Computed values

Cs$_{6}$Tl$_{4}$Ca$_{5}$Br$_{20}$ [P1, no. 1] was studied in r2SCAN+rVV10, where its net magnetic moment equals 0.00 μB/atom.
Within r2SCAN, NaTl$_{2}$BiF$_{6}$ [Fm-3m, no. 225] is found to have a formation energy of -2.37 eV/atom.
Within r2SCAN, Nd2TiN2S2 [I4/mmm] is found to have a volume of 16.9 Å³/atom.
CaPb$_{2}$Bi$_{2}$Sb$_{2}$ [R-3m, no. 166] was studied in r2SCAN with spin-orbit coupling, where its inversion energy by r2SCAN (negative if inverted) equals -1.27 eV.
HoScNb$_{2}$C$_{4}$ [Imma, no. 74] was studied in r2SCAN, where its formation energy equals -0.66 eV/atom.
PdAg$_{3}$ [Pm-3m, no. 221] was studied in anisotropic Eliashberg theory in PBEsol, where its superconducting temperature by anisotropic Eliashberg theory equals 0.0 K.
Within DD-RSH-CAM with spin-orbit coupling, Sr$_{3}$PbS$_{4}$ [I4/mmm, no. 139] is found to have a computed band gap of 1.95 eV.
Within PBE, CaRh$_{2}$Sn [Fm-3m, no. 225] is found to have a formation energy of -0.53 eV/atom.
Within r2SCAN, Ag3V5O14 [P31m] is found to have a volume of 13.5 Å³/atom.
Within PBEsol, BaCaPt [Pnma, no. 62] is found to have a density of 7.03 g/cm³ and a states at Fermi level of 0.32 per eV per atom.
Within the Bethe-Salpeter equation (on r2SCAN's bands, from G0W0's gap), In$_{2}$Al$_{2}$Si$_{3}$O$_{10}$ [Fdd2, no. 43] (gap: G0W0) is found to have a computed photon energy of the first bright exciton (counted from G0W0's gap) of 4.88 eV.
NbP [Fm-3m, no. 225] was studied in r2SCAN, where its density equals 6.33 g/cm³, its cohesive energy equals 5.61 eV/atom and its states at Fermi level equals 0.698 per eV per atom. Experimentally, NbP (tetragonal, I41md) has a density of 6.5 g/cm³ (298 K).
Within r2SCAN, Ac$_{2}$ScAlO$_{6}$ [Fm-3m, no. 225] is found to have an electronic permittivity of 4.45.
Within r2SCAN+rVV10, ThPSe [P4/nmm] is found to have a volume of 23.2 Å³/atom.
Pb$_{2}$DyTaO$_{6}$ [Pnma, no. 62] was studied in r2SCAN, where its density equals 9.45 g/cm³ and its energy above competing phases equals 45 meV/atom.
Within HSE06, Cd$_{2}$SnSe$_{4}$ [I-4, no. 82] is found to have a volume of 29.3 Å³/atom.